Formula; Case; Theory; Shortest bond from adsorbate N to surface Hf [Å]; Shortest bond from adsorbate Si to surface O [Å]; Largest change in Si-N bond length on adsorption [Å]; Largest change in C-N bond length on adsorption [Å]; Largest change in N-H bond length on adsorption [Å]
SiH2(NHtBu)2 adsorbed on hydroxylated monoclinic HfO2(-111), with 2.3 terminal OH and 2.3 bridging OH per nm²; coverage 0.76 per nm², intact; r2SCAN+rVV10; 2.27; 1.73; 0.265; 0.040; 0.014